Calculated properties

T-phase (P42/nmc) HfO₂ (100) film with 8 layers of metal ions and vacuum on both sides, indexed on a 3.6 × 3.6 × 5.2 Å cell, with 1 × (O replaced by NH) on each face per 37 Å² cell by one-shot HSE06 on r²SCAN+rVV10 orbitals and geometries (remark: not checked against measurements) -> ΔE_bulk of the parent phase relative to the m-phase (P21/c) 155.5 meV per cation